DFT results

Q: What does r²SCAN give for F on O's site next to interstitial H in monoclinic HfO2 (P21/c) (charge 0, on the O site with 3 Hf at 2.04 to 2.14 Å, atom: O with 4 Hf at 2.07 to 2.27 Å, 3.9 Å from the defect)?
A: The ground-state q$_{Bader}$(O) is -1.34 e and the Bader charge difference Δq of O (defective minus pristine crystal) is 0.01 e.

Q: What does r²SCAN give for an As–vacancy defect pair (As$_\text{Si}$–Va$_\text{Si}$) in α-quartz SiO$_{2}$ (P3$_{2}$21) (charge -3)?
A: The QTAIM charge of a single O atom 2.9 Å away from the defect centre is -1.62 e, the QTAIM charge of a single O atom 3.0 Å away from the defect centre is -1.54 e, the QTAIM charge of a single O atom 3.1 Å away from the defect centre is -1.62 e, the QTAIM charge of a single Si atom 3.5 Å away from the defect centre is 3.17 e, the QTAIM charge of a single O atom 4.0 Å away from the defect centre is -1.61 e and the QTAIM charge of a single Si atom 4.1 Å away from the defect centre is 3.25 e.

Task: estimate the r2SCAN on r2SCAN+rVV10 geometries result for an O atom (bonded to C, and to Al of the surface; accepting an H bond from O) of intact adsorbed acetylacetone (enol) on amorphous Al$_{2}$O$_{3}$ bearing 7.2 OH groups per square nanometer (coverage 0.90 per nm²) (remark: one small patch, and a learned potential made the glass; the surface is metastable, as it has a lower form).
Answer: ground-state partial charge on O from Bader analysis -1.30 e, Bader atomic charge q(O) in the core-hole final state, hole charge counted -0.78 e and number of electrons gained by the adsorbate on core-hole formation from Bader analysis, which overestimates the charge transfer 0.12